{"formula": "the gas-phase reaction GeCl3(OH) → GeCl2(OH) + Cl", "xc": "ωB97M(2)//PBE0-D3(BJ)", "bond strength as the dissociation enthalpy at T = 298 K [kJ mol⁻¹]": 382.7}